formula & case & method & remark & shortest bond length Zn-O [Å] & longest bond length Zn-O [Å] & bond length Zn-N (to the adsorbate) [Å] \\
\hline
bare non-crystalline InGaZnO$_4$ & surface Zn atom (bonded to 3 O, and to N of the adsorbate; 1.6 Å below the adsorbate-free surface's top heavy atom) beside intact adsorbed In(NMe2)3, 0.86 nm⁻² coverage & r²SCAN+rVV10 & one small patch, and a learned potential made the glass & 1.95 & 2.00 & 2.03 \\